[PBEsol+DMFT] trigonal CoPdNi4 (P3m1, #156): largest lasting moment of a d shell in the paramagnet = 1.201 μB, largest instantaneous moment of a d shell = 1.751 μB, mass enhancement of the quasiparticles = 2.538
[PBEsol+DMFT] hexagonal V2Ir3Pt3 (P-6m2, #187): largest lasting moment of a d shell in the paramagnet = 0.320 μB, largest instantaneous moment of a d shell = 1.878 μB
[PBEsol+DMFT] wolframite-type NiMoO4 (P2/c), Au substituting for Mo, 1 in 4 (remark: not the ground state): largest lasting moment of a d shell in the paramagnet = 1.769 μB, largest instantaneous moment of a d shell = 1.843 μB
[PBEsol+DMFT] Mg14MnBi (P-6m2), neutral Mn-on-Mg antisite (next to 10 Mg and 2 Mn), 32-atom cell: largest lasting moment of a d shell in the paramagnet = 3.719 μB, largest instantaneous moment of a d shell = 3.794 μB
[PBEsol+DMFT] Pt2Cu, thin film exposing the (0001) face, ~13 Å thick, outermost Pt replaced by Ni: largest lasting moment of a d shell in the paramagnet = 0.862 μB, largest instantaneous moment of a d shell = 1.043 μB, mass enhancement of the quasiparticles = 7.433
[PBEsol+DMFT] tetragonal MnGa2O4 (I-4, #82), Pb_Ga center (site 2 of 2), on 1 of 10 sublattice sites: largest lasting moment of a d shell in the paramagnet = 4.816 μB, largest instantaneous moment of a d shell = 4.835 μB
[PBEsol+DMFT] cubic MnRuNiAl (F-43m, #216): largest lasting moment of a d shell in the paramagnet = 3.395 μB, largest instantaneous moment of a d shell = 3.594 μB
[PBEsol+DMFT] triclinic Sc5Cu5O13 (P1, #1), Y_Sc center (site 3 of 5), with 10% yttrium: largest lasting moment of a d shell in the paramagnet = 0.766 μB, largest instantaneous moment of a d shell = 0.946 μB
[PBEsol+DMFT] tetragonal RuZn4 (I4/m, #87), (110)-oriented surface, t_film = 4.4 Å: largest lasting moment of a d shell in the paramagnet = 0.203 μB, largest instantaneous moment of a d shell = 1.310 μB, mass enhancement of the quasiparticles = 1.201
[PBEsol+DMFT] Z-phase NbCrN: largest lasting moment of a d shell in the paramagnet = 0.102 μB, largest instantaneous moment of a d shell = 1.915 μB, mass enhancement of the quasiparticles = 1.223
[PBEsol+DMFT] MgSnCoF6 (P312): largest lasting moment of a d shell in the paramagnet = 2.929 μB, largest instantaneous moment of a d shell = 2.940 μB
[PBEsol+DMFT] MnFePt6Ni (Fmm2): largest lasting moment of a d shell in the paramagnet = 3.699 μB, largest instantaneous moment of a d shell = 3.847 μB
[PBEsol+DMFT] trigonal InZnVF6 (P312, #149): largest lasting moment of a d shell in the paramagnet = 1.965 μB, largest instantaneous moment of a d shell = 2.081 μB
[PBEsol+DMFT] tetragonal TiAuAl (I4mm, #107), (110)-oriented surface, t_film = 8.3 Å: largest lasting moment of a d shell in the paramagnet = 0.594 μB, largest instantaneous moment of a d shell = 1.734 μB, mass enhancement of the quasiparticles = 1.396
[PBEsol+DMFT] CrGaB2O6 (R-3), Si substituting for B, 1 in 8: largest lasting moment of a d shell in the paramagnet = 3.861 μB, largest instantaneous moment of a d shell = 3.919 μB
[PBEsol+DMFT] cubic Laves phase GdNi2, neutral O_i center, 24-atom supercell: largest lasting moment of a d shell in the paramagnet = 0.059 μB, largest instantaneous moment of a d shell = 1.047 μB
[PBEsol+DMFT] trigonal V2SnO6 (P-31m, #162), neutral Va_V center, 27-atom supercell: largest lasting moment of a d shell in the paramagnet = 0.491 μB, largest instantaneous moment of a d shell = 1.489 μB
[PBEsol+DMFT] Mn2Ga2Sn, (0001) film, about 15 Å thick (on the ordered crystal's own axes), with Cd for the outermost Ga: largest lasting moment of a d shell in the paramagnet = 2.795 μB, largest instantaneous moment of a d shell = 3.091 μB
[PBEsol+DMFT] tetragonal Fe8Pt (I4/mmm, #139): largest lasting moment of a d shell in the paramagnet = 1.975 μB, largest instantaneous moment of a d shell = 2.439 μB
[PBEsol+DMFT] L21 FeCo2Ga, Ge_Fe center, on 1 of 8 sublattice sites: largest lasting moment of a d shell in the paramagnet = 2.607 μB, largest instantaneous moment of a d shell = 2.804 μB
[PBEsol+DMFT] tetragonal CrPt4PdP (P4/mmm, #123), Ir_Pt center, on 1 of 16 sublattice sites: largest lasting moment of a d shell in the paramagnet = 3.772 μB, largest instantaneous moment of a d shell = 3.959 μB
[PBEsol+DMFT] monoclinic Ti3Nb2C4 (C2/m, #12), B_C center (next to 1 Nb and 5 Ti), on 1 of 12 sublattice sites: largest lasting moment of a d shell in the paramagnet = 0.074 μB, largest instantaneous moment of a d shell = 1.675 μB
[PBEsol+DMFT] monoclinic CoIr5Cu2Al6 (Pm, #6): largest lasting moment of a d shell in the paramagnet = 0.481 μB, largest instantaneous moment of a d shell = 1.532 μB, mass enhancement of the quasiparticles = 1.199
[PBEsol+DMFT] monoclinic NiNb2S6 (C2/m, #12): largest lasting moment of a d shell in the paramagnet = 0.021 μB, largest instantaneous moment of a d shell = 1.647 μB
[PBEsol+DMFT] orthorhombic Zr2Fe8Si3Ge (Amm2, #38): largest lasting moment of a d shell in the paramagnet = 0.658 μB, largest instantaneous moment of a d shell = 1.861 μB, mass enhancement of the quasiparticles = 1.819
[PBEsol+DMFT] tetragonal RuIr3 (P4/mmm, #123): largest lasting moment of a d shell in the paramagnet = 0.127 μB, largest instantaneous moment of a d shell = 1.580 μB, mass enhancement of the quasiparticles = 1.056
[PBEsol+DMFT] tetragonal HfMoO4 (I41/amd, #141): largest lasting moment of a d shell in the paramagnet = 1.885 μB, largest instantaneous moment of a d shell = 2.206 μB
[PBEsol+DMFT] hexagonal NbIrZn (P-62m, #189), Li_Zn center, on 1 of 9 sublattice sites: largest lasting moment of a d shell in the paramagnet = 0.137 μB, largest instantaneous moment of a d shell = 1.748 μB
[PBEsol+DMFT] PtPdS4 (C2/m): largest lasting moment of a d shell in the paramagnet = 0.000 μB, largest instantaneous moment of a d shell = 1.010 μB
[PBEsol+DMFT] tetragonal Ti3CrRu4 (P4/mmm, #123), (110)-oriented surface, t_film = 6.4 Å: largest lasting moment of a d shell in the paramagnet = 3.718 μB, largest instantaneous moment of a d shell = 3.929 μB
[PBEsol+DMFT] tetragonal Mn2AlSi (P4/mmm, #123), (110)-oriented surface, t_film = 4.1 Å: largest lasting moment of a d shell in the paramagnet = 2.823 μB, largest instantaneous moment of a d shell = 3.157 μB
[PBEsol+DMFT] Heusler TiCo2Al (Fm-3m, #225), Re_Ti center, on 1 of 8 sublattice sites: largest lasting moment of a d shell in the paramagnet = 0.540 μB, largest instantaneous moment of a d shell = 1.583 μB